Calculations on interstitial B diffusion in RuO2 (space group P42/mnm) (B at the maximum of the energy profile for [001] diffusion, neighboring 4 O) with r²SCAN (remark: run without spin, though r2SCAN would give the crystal moments) yield a shortest B-O distance of 1.44 Å, a distance of B from the nearest ideal O site of 1.72 Å and a length of B's hop of 1.03 Å.